monoclinic Ga<sub>3</sub>AlN<sub>3</sub>P (space group #6) | PET-MAD-S 1.6 (machine-learned potential) | softest optical mode frequency at q = 0 (negative if unstable) 119.5 cm^-1
LaLiIn5 (space group P4/mmm) | SevenNet-0 (machine-learned potential) | softest optical mode frequency at q = 0 (negative if unstable) 49.55 cm^-1